| compound | symmetry | system | theory | remark | κL ∥ a (within one 100 nm grain) [W/m-K] | phonon thermal conductivity in the b direction inside one 100 nm grain [W/m-K] | c-axis κph within one 100 nm crystallite [W/m-K] |
|---|---|---|---|---|---|---|---|
| HfNF | P2_1/c | absolute temperature 600 K | DFT-r2SCAN | - | 1.5 | 3.7 | 4.6 |
| CrSnIrO6 | P4_2nm | absolute temperature 300 K | r2SCAN+U | - | 14 | 14 | 14 |
| LaGaOS2 | Pca2_1 | absolute temperature 600 K | DFT-r2SCAN | - | 2.2 | 0.93 | 2.7 |
| InAsSe | Pnma | absolute temperature 600 K | r2SCAN+rVV10 | - | 1.3 | 3.6 | 0.35 |
| V2Co2GaSb | I-42d | at 300 K | DFT-r2SCAN | - | 9.0 | 9.0 | 7.2 |
| BiAuO2 | P2_1/m | absolute temperature 600 K | r2SCAN+rVV10 | - | 2.3 | 2.3 | 1.5 |
| MgMnAsO6 | P-31c | at 600 K | r2SCAN+U | metallic, and in good metals electrons carry most of the heat; the lattice part leaves out scattering by electrons, so may be too high | 3.9 | 3.9 | 2.0 |
| AgZnPS4 | I-4 | absolute temperature 600 K | DFT-r2SCAN | - | 0.66 | 0.66 | 0.67 |
| Cs2SnGe3O9 | P6_3/m | absolute temperature 600 K | DFT-r2SCAN | - | 0.93 | 0.93 | 1.3 |
| Fe2TaTe3 | P2_1/m | absolute temperature 300 K | r2SCAN+rVV10 | metallic, and in good metals electrons carry most of the heat; the lattice part leaves out scattering by electrons, so may be too high | 0.79 | 2.7 | 1.4 |
| SrMgSi | Pnma | absolute temperature 300 K | DFT-r2SCAN | - | 2.3 | 2.9 | 2.0 |
| K2CuTaSe4 | Fddd | absolute temperature 300 K | r2SCAN+rVV10 | - | 0.98 | 0.41 | 0.28 |